Computed values

When an O vacancy with added N near the interface of orthorhombic Hf0.5Zr0.5O2(100) on amorphous SiO2 (0.3 Å from interface 1, on the orthorhombic Hf₀.₅Zr₀.₅O₂ side) is calculated with HISS (remark: one site in one model; a metastable level in HSE06; the same calculation in HSE06 missed its lab check), the position of the 0/-1 level above the valence-band top of orthorhombic Hf₀.₅Zr₀.₅O₂ is 2.84 eV.